Simulation summary

| Crystal | Symmetry | Functional | Remark | Highest phonon wavenumber at q = 0 (without LO–TO splitting) [cm-1] |
|---|---|---|---|---|
| monoclinic Bi2ScO4F | No. 12 | PBEsol | without LO-TO splitting | 530 |